Simulation summary

r2SCAN gives the Ca-Ni-Ir-Ga compound CaNiIrGa₂ (space group I4̄m2) a width of hyperbolic range of 0.00 eV and a mean interband ε2 from 800 to 2500 nm of 29.
r2SCAN gives the Y-Ni compound Y₅Ni₆ (space group Cmmm) a width of hyperbolic range of 0.00 eV and a mean interband ε2 from 800 to 2500 nm of 35.
r2SCAN gives the Ag-Ga-Al compound AgGaAl (space group C2/m) a width of hyperbolic range of 0.00 eV and a mean interband ε2 from 800 to 2500 nm of 53.
r2SCAN gives CaZnGa2 (space group Cmcm) a width of hyperbolic range of 0.00 eV and a mean interband ε2 from 800 to 2500 nm of 32.
r2SCAN+rVV10 gives the tantalum iridium sulfide Ta₂IrS₆ (space group C2/m) a width of hyperbolic range of 0.66 eV and a mean interband ε2 from 800 to 2500 nm of 2.7.
r2SCAN gives the Sr-Mg-Au-Sn compound Sr₃Mg₂Au₃Sn (space group Amm2) a width of hyperbolic range of 0.00 eV and a mean interband ε2 from 800 to 2500 nm of 38.
r2SCAN predicts that the Zr-Ir compound Zr₄Ir (space group I4/m) has a width of hyperbolic range of 0.00 eV and a mean interband ε2 from 800 to 2500 nm of 45.
r2SCAN+rVV10 predicts that Sn₆P₂TeSe₃ (space group C2/m) has a width of hyperbolic range of 0.00 eV and a mean interband ε2 from 800 to 2500 nm of 8.8.
r2SCAN+rVV10 predicts that the Ba-Cu-Bi compound BaCuBi₃ (space group Pmn2₁) has a width of hyperbolic range of 0.00 eV and a mean interband ε2 from 800 to 2500 nm of 41.
r2SCAN predicts that the Pd-Au-In compound PdAuIn₄ (space group P4/mmm) has a width of hyperbolic range of 0.00 eV and a mean interband ε2 from 800 to 2500 nm of 25.
r2SCAN predicts that Ti2Nb2Ir (space group I4/mmm) has a width of hyperbolic range of 0.00 eV and a mean interband ε2 from 800 to 2500 nm of 59.
r2SCAN predicts that the Y-Pd-Ga compound YPd₄Ga₆ (space group P6̄m2) has a width of hyperbolic range of 0.00 eV and a mean interband ε2 from 800 to 2500 nm of 54.